DFT results

With DFT-r2SCAN, we obtain for CsRbCa2H6 (Fm-3m, No. 225) a B0 of 25 GPa.
With PET-OMAD-S (machine-learned potential), we obtain for Mo3WPt8 (C2/m, No. 12) a B0 of 288 GPa.
Calculations on Mg6Sn5Bi (Immm, No. 71) with PET-OMat-S (machine-learned potential) yield a B0 of 44 GPa.
Calculations on Hf6VAs2 (P-62m) with PET-MAD-S 1.6 (machine-learned potential) yield a B0 of 127 GPa.
Calculations on NbAu4Ag (P4/mmm) with MACE-MPA-0 (machine-learned potential) yield a B0 of 128 GPa.
With DFT-HSE06, we obtain for La2Zn3AlGe4 (P-4m2, No. 115) a B0 of 74 GPa.
Calculations on HfTi4N4 (I4/m) with SevenNet-0 (machine-learned potential) yield a B0 of 239 GPa.
Calculations on La2Y6Ge3Se5 (R-3m, No. 166) with PET-OMat-S (machine-learned potential) yield a B0 of 65 GPa.
Calculations on KMgSbBr2Cl4 (C2, No. 5) with DFT-HSE06 yield a B0 of 15 GPa.
Calculations on At2BrCl5 (Cm, No. 8) with HSE06+D3(BJ) (remark: doubtful: it relaxed to a cell whose proportions differ from the given one's by over 8%) yield a B0 of 12 GPa.
Calculations on CoNiCu2 (R-3m, No. 166) with MACE-MPA-0 (machine-learned potential) yield a B0 of 165 GPa.
Calculations on Sr2Ta2O7 (C2/m, No. 12) with MACE-MPA-0 (machine-learned potential) yield a B0 of 75 GPa.
With DFT-r2SCAN, we obtain for Ta3Pd (Pm-3n) a B0 of 221 GPa.
Calculations on Be2AlGaSi2N6 (P1) with SevenNet-l3i5 (machine-learned potential) yield a B0 of 206 GPa.
With DFT-PBEsol, we obtain for Fe2Sn13 (P-1, No. 2) a B0 of 60 GPa.
With PET-OMat-S (machine-learned potential), we obtain for PdRhNi2AsP (P4mm, No. 99) a B0 of 183 GPa.
Calculations on KCrSeTe (R3m, No. 160) with DFT-PBEsol yield a B0 of 42 GPa.
With DFT-PBEsol, we obtain for Au2Ag6Sb (Immm, No. 71) a B0 of 117 GPa.
With DFT-PBEsol, we obtain for Sc5SiSe2S2 (C2/m) a B0 of 94 GPa.
Calculations on IrAsTe (Pmn21) with PET-OMat-S+D3(BJ) (machine-learned potential) yield a B0 of 145 GPa.
With SevenNet-0+D3(BJ) (machine-learned potential), we obtain for Zn8Se4TeS3 (R3m, No. 160) a B0 of 65 GPa.
Calculations on Fe2CoPt3 (P4/mmm, No. 123) with MACE-MPA-0 (machine-learned potential) yield a B0 of 218 GPa.
With DFT-PBEsol, we obtain for VAl5 (P6322, No. 182) a B0 of 110 GPa.
Calculations on Mg5Hf3 (P4/mmm, No. 123) with DFT-PBEsol yield a B0 of 55 GPa.
Calculations on Pt2PdGe4 (R-3m, No. 166) with DFT-PBEsol yield a B0 of 140 GPa.
With PET-OMat-S (machine-learned potential), we obtain for Cu2GeSSe2 (Cmc21, No. 36) a B0 of 63 GPa.
With SevenNet-l3i5+D3(BJ) (machine-learned potential), we obtain for Cs2MoOF5 (I4mm, No. 107) a B0 of 14 GPa.
With DFT-PBEsol, we obtain for Sc3Au2CuZn3 (P-62m, No. 189) a B0 of 108 GPa.
With DFT-PBEsol, we obtain for BaSr3Po4 (Pm-3m, No. 221) a B0 of 31 GPa.
With DFT-r2SCAN, we obtain for MgCd2S2Se (Cm, No. 8) a B0 of 58 GPa.
Calculations on K2InCl3 (Immm, No. 71) with DFT-r2SCAN yield a B0 of 20 GPa.
Calculations on CsTlTaCl6 (P3m1, No. 156) with DFT-PBEsol yield a B0 of 11 GPa.